{"formula": "Mg4PdAu2", "sg": "R-3m", "case": "(0001) surface, 7.3 Å film", "xc": "HSEsol", "remark": "doubtful", "work function [eV]": 3.5}
{"formula": "orthorhombic intermetallic PtAg2Cu3", "sg": "Pmmm", "case": "(110) surface, d_slab = 4.4 Å", "xc": "HSE", "remark": "doubtful", "work function [eV]": 4.8}
{"formula": "Ti4NbCN4", "sg": "I4/mmm", "case": "(110) surface, 8.5 Å film", "xc": "r²SCAN", "work function [eV]": 2.9}
{"formula": "IrRh3", "sg": "Pmmm", "case": "(110) surface, 8.8 Å film", "xc": "GGA-PBEsol", "work function [eV]": 5.4}
{"formula": "tetragonal intermetallic ScZr8", "sg": "I4/mmm", "case": "(001) surface, d_slab = 4.4 Å", "xc": "r²SCAN", "work function [eV]": 3.8}
{"formula": "HfPt7", "sg": "I4/mmm", "case": "(100) surface, 9.9 Å film", "xc": "HSE", "work function [eV]": 5.1}
{"formula": "Pt8Ni", "sg": "I4/mmm", "case": "(001) surface, 7.7 Å film", "xc": "GGA-PBEsol", "work function [eV]": 5.7}
{"formula": "ScFe4As2", "sg": "P42/mnm", "case": "(100) surface, 6.9 Å film", "xc": "GGA-PBEsol", "work function [eV]": 4.6}